First-principles data

1. Sn<sub>2</sub>CuAu (#164), -1.6% biaxial strain in the (0001) plane: PBE average volume per atom 21.0 Å3/atom